DFT results

wurtzite-structure Al$_{0.67}$Sc$_{0.33}$N containing 8.33 at.% magnesium and 8.33 at.% silicon relative to total cations, zero pressure, one Al$_{24}$Sc$_{16}$Si$_{4}$Mg$_{4}$N$_{48}$ SQS / hybrid DFT (HSE06) (remark: the same calculation in r2SCAN+rVV10 missed its lab check) / thickness-extensional coupling factor squared, k_t²: 23.0 %
wurtzite Al0.83Sc0.17N with Ga on 33.3% of the cation sites, stress-free, one quasi-random Al24Ga16Sc8N48 cell / hybrid DFT (HSE06) (remark: the same calculation in r2SCAN+rVV10 missed its lab check) / thickness-extensional coupling factor squared, k_t²: 7.7 %
wurtzite-structure AlN containing 16.7 at.% calcium and 16.7 at.% titanium relative to total cations, (0001) film, biaxial strain ε = -2%, one quasi-random cation arrangement in an Al$_{32}$Ca$_{8}$Ti$_{8}$N$_{48}$ cell / r2SCAN+rVV10 (remark: this method missed its lab check) / thickness-extensional coupling factor squared, k_t²: 4.0 %
wurtzite GaN with Mg on 8.33% of the cation sites and Si on 8.33% of the cation sites, (0001) film at -2% biaxial strain, one quasi-random Ga40Mg4Si4N48 cell / r2SCAN+rVV10 (remark: not checked against measurements) / thickness-extensional coupling factor squared, k_t²: 0.8 %
wurtzite GaN doped with 16.7% Sc on the cation sites, (0001) film, biaxial strain ε = -2%, one quasi-random cation arrangement in a Ga$_{40}$Sc$_{8}$N$_{48}$ cell / r2SCAN+rVV10 (remark: not checked against measurements) / thickness-extensional coupling factor squared, k_t²: 1.7 %
wurtzite-structure AlN containing 16.7 at.% gallium and 16.7 at.% gadolinium relative to total cations, zero pressure, one Al$_{32}$Ga$_{8}$Gd$_{8}$N$_{48}$ SQS / DFT (r2SCAN) (remark: the same calculation in r2SCAN+rVV10 missed its lab check) / thickness-extensional coupling factor squared, k_t²: 6.3 %
wurtzite-structure ZnO containing 4.17 at.% lithium and 4.17 at.% indium relative to total cations, zero pressure, one Zn$_{44}$Li$_{2}$In$_{2}$O$_{48}$ SQS / DFT (LDA) (remark: not checked against measurements) / thickness-extensional coupling factor squared, k_t²: 8.8 %
wurtzite Ga0.75Sc0.25N with Y on 8.33% of the cation sites, stress-free, one quasi-random Ga32Sc12Y4N48 cell / DFT (PBEsol) (remark: not checked against measurements) / thickness-extensional coupling factor squared, k_t²: 12.1 %
wurtzite-structure AlN containing 12.5 at.% calcium and 12.5 at.% tin relative to total cations, zero pressure, one Al$_{36}$Ca$_{6}$Sn$_{6}$N$_{48}$ SQS / DFT (r2SCAN) (remark: the same calculation in r2SCAN+rVV10 missed its lab check) / thickness-extensional coupling factor squared, k_t²: 7.4 %
wurtzite AlN with Sr on 12.5% of the cation sites and Ti on 12.5% of the cation sites, stress-free, one quasi-random Al36Sr6Ti6N48 cell / DFT (PBEsol) (remark: the same calculation in r2SCAN+rVV10 missed its lab check) / thickness-extensional coupling factor squared, k_t²: 6.0 %
wurtzite-structure AlN containing 8.33 at.% zinc and 8.33 at.% titanium relative to total cations, (0001) film, biaxial strain ε = -1%, one quasi-random cation arrangement in an Al$_{40}$Zn$_{4}$Ti$_{4}$N$_{48}$ cell / DFT (LDA) (remark: the same calculation in r2SCAN+rVV10 missed its lab check) / thickness-extensional coupling factor squared, k_t²: 7.2 %
wurtzite Al0.67Sc0.33N with O on 6.25% of the anion sites and compensating vacancies on 2.08% of the cation sites, stress-free, one quasi-random Al31Sc16N45O3 cell / DFT (PBEsol) (remark: the same calculation in r2SCAN+rVV10 missed its lab check) / thickness-extensional coupling factor squared, k_t²: 22.5 %
wurtzite-structure GaN containing 8.33 at.% lithium and 16.7 at.% hafnium relative to total cations, zero pressure, one Ga$_{36}$Hf$_{8}$Li$_{4}$N$_{48}$ SQS / DFT (r2SCAN) (remark: not checked against measurements) / thickness-extensional coupling factor squared, k_t²: 7.1 %
wurtzite GaN with La on 16.7% of the cation sites, (0001) film at +1% biaxial strain, one quasi-random Ga40La8N48 cell / DFT (r2SCAN) (remark: not checked against measurements) / thickness-extensional coupling factor squared, k_t²: 2.6 %
wurtzite-structure GaN containing 25 at.% calcium and 25 at.% hafnium relative to total cations, zero pressure, one Ga$_{24}$Ca$_{12}$Hf$_{12}$N$_{48}$ SQS / DFT (r2SCAN) (remark: not checked against measurements) / thickness-extensional coupling factor squared, k_t²: 14.3 %
wurtzite-structure GaN containing 12.5 at.% beryllium and 12.5 at.% titanium relative to total cations, zero pressure, one Ga$_{36}$Be$_{6}$Ti$_{6}$N$_{48}$ SQS / hybrid DFT (HSE06) (remark: not checked against measurements) / thickness-extensional coupling factor squared, k_t²: 2.4 %
wurtzite GaN doped with 4.17% B on the cation sites, zero pressure, one Ga$_{46}$B$_{2}$N$_{48}$ SQS / DFT (r2SCAN) (remark: not checked against measurements) / thickness-extensional coupling factor squared, k_t²: 1.2 %
wurtzite-phase AlN in which 2.08% vacancies on the cation sublattice are compensated by 2.08% vacancies on the nitrogen sublattice, fully relaxed Al$_{47}$N$_{47}$ supercell / hybrid DFT (HSE06) (remark: the same calculation in r2SCAN+rVV10 missed its lab check) / thickness-extensional coupling factor squared, k_t²: 7.6 %
wurtzite Al$_{0.67}$Sc$_{0.33}$N doped with 2.08% Lu on the cation sites, zero pressure, one Al$_{31}$Sc$_{16}$LuN$_{48}$ SQS / r2SCAN+rVV10 (remark: this method missed its lab check) / thickness-extensional coupling factor squared, k_t²: 21.8 %
wurtzite-type Al$_{0.75}$Sc$_{0.25}$N doped with magnesium on 4.17% of the cation sites and oxygen on 4.17% of the anion sites, zero pressure, one Al$_{34}$Sc$_{12}$Mg$_{2}$N$_{46}$O$_{2}$ SQS / DFT (r2SCAN) (remark: the same calculation in r2SCAN+rVV10 missed its lab check) / thickness-extensional coupling factor squared, k_t²: 16.6 %
wurtzite Ga$_{0.75}$Sc$_{0.25}$N doped with 12.5% Y on the cation sites, zero pressure, one Ga$_{30}$Sc$_{12}$Y$_{6}$N$_{48}$ SQS / hybrid DFT (HSE06) (remark: not checked against measurements) / thickness-extensional coupling factor squared, k_t²: 15.2 %
wurtzite Ga0.75Sc0.25N with compensating vacancies on 4.17% of the cation sites and compensating vacancies on 4.17% of the N sites, stress-free, one quasi-random Ga34Sc12N46 cell / r2SCAN+rVV10 (remark: not checked against measurements) / thickness-extensional coupling factor squared, k_t²: 2.2 %
wurtzite AlN doped with 16.7% Gd on the cation sites, zero pressure, one Al$_{40}$Gd$_{8}$N$_{48}$ SQS / DFT (r2SCAN) (remark: the same calculation in r2SCAN+rVV10 missed its lab check) / thickness-extensional coupling factor squared, k_t²: 7.1 %
wurtzite Al$_{0.67}$Sc$_{0.33}$N doped with 16.7% Y on the cation sites, (0001) film, biaxial strain ε = -1%, one quasi-random cation arrangement in an Al$_{24}$Sc$_{16}$Y$_{8}$N$_{48}$ cell / r2SCAN+rVV10 (remark: this method missed its lab check) / thickness-extensional coupling factor squared, k_t²: 22.4 %
wurtzite Al0.67Sc0.33N with Zn on 2.08% of the cation sites and O on 2.08% of the anion sites, stress-free, one quasi-random Al31Sc16ZnN47O cell / DFT (PBEsol) (remark: the same calculation in r2SCAN+rVV10 missed its lab check) / thickness-extensional coupling factor squared, k_t²: 27.9 %
wurtzite Al$_{0.83}$Sc$_{0.17}$N doped with 4.17% Lu on the cation sites, zero pressure, one Al$_{38}$Sc$_{8}$Lu$_{2}$N$_{48}$ SQS / DFT (PBEsol) (remark: the same calculation in r2SCAN+rVV10 missed its lab check) / thickness-extensional coupling factor squared, k_t²: 14.1 %
wurtzite-structure Al$_{0.75}$Sc$_{0.25}$N containing 4.17 at.% magnesium and 4.17 at.% zirconium relative to total cations, zero pressure, one Al$_{32}$Sc$_{12}$Zr$_{2}$Mg$_{2}$N$_{48}$ SQS / DFT (r2SCAN) (remark: the same calculation in r2SCAN+rVV10 missed its lab check) / thickness-extensional coupling factor squared, k_t²: 17.2 %
wurtzite AlN with Y on 33.3% of the cation sites, (0001) film at 0% biaxial strain, one quasi-random Al32Y16N48 cell / DFT (LDA) (remark: the same calculation in r2SCAN+rVV10 missed its lab check) / thickness-extensional coupling factor squared, k_t²: 16.3 %
wurtzite AlN with Mg on 16.7% of the cation sites and Ti on 16.7% of the cation sites, (0001) film at +2% biaxial strain, one quasi-random Al32Mg8Ti8N48 cell / DFT (r2SCAN) (remark: the same calculation in r2SCAN+rVV10 missed its lab check) / thickness-extensional coupling factor squared, k_t²: 22.0 %
wurtzite Al0.67Sc0.33N with Be on 4.17% of the cation sites and O on 4.17% of the anion sites, stress-free, one quasi-random Al30Sc16Be2N46O2 cell / DFT (r2SCAN) (remark: the same calculation in r2SCAN+rVV10 missed its lab check) / thickness-extensional coupling factor squared, k_t²: 20.5 %
wurtzite GaN doped with 4.17% B on the cation sites, (0001) film, biaxial strain ε = 0%, one quasi-random cation arrangement in a Ga$_{46}$B$_{2}$N$_{48}$ cell / DFT (LDA) (remark: not checked against measurements) / thickness-extensional coupling factor squared, k_t²: 1.5 %
wurtzite-structure AlN containing 4.17 at.% strontium and 4.17 at.% silicon relative to total cations, zero pressure, one Al$_{44}$Sr$_{2}$Si$_{2}$N$_{48}$ SQS / hybrid DFT (HSE06) (remark: the same calculation in r2SCAN+rVV10 missed its lab check) / thickness-extensional coupling factor squared, k_t²: 6.6 %